* F on O's site in amorphous InGaZnO4, at an O site originally bonded to Ga at 1.89 Å, Zn at 2.02 Å, In at 2.18 Å: HSE06 (relaxed in HSE06) (remark: a learned potential made the glass; not checked against measurements; one site in one model) Fermi level, counted upwards from the conduction band minimum, at which the ion takes two electrons and parts into a neutral O vacancy and a distant ion (charge +1) 0.77 eV